Computed values

low-density amorphous InGaZnO4 (5.53 g/cm³), Zn atom (neighbours O at 1.93, 1.94 and 2.07 Å; H at 1.76 Å; nearest metal In at 2.84 Å; 1.76 Å from the defect) at interstitial H (charge -1; as H on metal; nearest metals Zn at 1.8 Å, In at 1.9 Å, Zn at 2.5 Å, Ga at 2.8 Å and In at 3.1 Å) by LAK ΔSCF on r2SCAN geometries (remark: not checked against measurements; a learned potential made the glass; usually not the lowest form at this charge; without the cell's charged background, about 0.2 eV higher per unit of positive charge) => EB(Zn 2p) − ⟨EB(Zn 2p, defect-free film)⟩ -0.21 eV